Simulation summary

Sr5Ir6O18 (space group Im-3)
functional: DFT (r2SCAN)
bare plasma frequency ωpl: 0.87 eV
root mean square (RMS) electron velocity on the Fermi surface: 1.02 ×10⁵ m/s
electrical resistivity times electron MFP: 69.1 ×10⁻¹⁶ Ω m²

thallium manganese iodide Tl2MnI5 (space group No. 1)
functional: r²SCAN+U+rVV10
magnetic moment per atom: 0.56 μB per atom

LaBi3 (space group Pm-3m)
functional: r²SCAN+rVV10
bare plasma frequency ωpl: 6.54 eV
root mean square (RMS) electron velocity on the Fermi surface: 9.63 ×10⁵ m/s
electrical resistivity times electron MFP: 11.6 ×10⁻¹⁶ Ω m²

intermetallic MgNiIr4Ga2 (space group No. 123)
functional: DFT (r2SCAN)
mean atomic volume: 13.6 Å^3/atom